Crystal	Symmetry	Method	Remark	ΔE_mix vs. Fm-3m Ba2NiSbO6 and Fm-3m Sr2NiSbO6 [meV atom⁻¹]
BaSrNiSbO6	F-43m	r²SCAN	doubtful: the cell and its end members may not have kept one structure	8.164